Calculated properties

Within r²SCAN, Ti8Ru13Ge7 (P1) is found to have a total magnetic moment per atom of 0.00 Bohr magnetons per atom.

Within r²SCAN, Dy2O3 (#62) (remark: 4f moments left out) is found to have a total magnetic moment per atom of 0.00 Bohr magnetons per atom.

Within r²SCAN, Mg2Na4SiAs4 (#121) is found to have a formation energy from the elements of -0.60 eV per atom.

Within r²SCAN, TcTi5O12 (#113) is found to have a largest local moment of 1.58 μB, a volume magnetization μ_0M of 0.00 T and an energy of the lowest non-ferromagnetic order relative to the ferromagnetic state of -101 meV per magnetic atom.

Within r²SCAN, SrRb3IO6 (#146) is found to have a calculated bandgap of 2.68 eV.

Interstitial H in La4V3O12(PO4) (P1) was studied in the study of a defect (r2SCAN, against HSE06's band edges), where its defect formation energy at mid-gap under the most favorable growth conditions equals 0.30 eV.

Ta3Mo3N4 (P4mm) was studied in r2SCAN+rVV10, where its elongation of the Wulff shape equals 1, its degree of flatness of the equilibrium particle shape equals 1.53, its area fraction of the dominant facet family in the Wulff shape equals 42 %, its area-averaged γ of the equilibrium crystal shape (ECS) equals 2.41 J m⁻², its formation energy of a 5 nm nanoparticle equals -0.682 eV per atom and its equilibrium crystal shape (ECS) sphericity Ψ equals 0.85.

ScCoTe (#216) was studied in r²SCAN, where its volume equals 18.2 A^3/atom.